We ran DFT-r2SCAN on PdPb2 (space group P-3m1) and found that its net magnetic moment is 0.0 μB per atom.

When AuThN (space group P4/nmm) (no spin) is calculated with r2SCAN+rVV10, the formation energy is -1.4 eV per atom.

When sodalite-type Al<sub>6</sub>O<sub>12</sub>Sr<sub>4</sub>Te is calculated with DFT-r2SCAN, the net magnetic moment is 0.0 μB per atom.

When indium phosphide is calculated with DFT-HSE06, the calculated band gap is 1.4 eV. As measured, it has a band gap of 1.41 eV (zincblende, 0 K).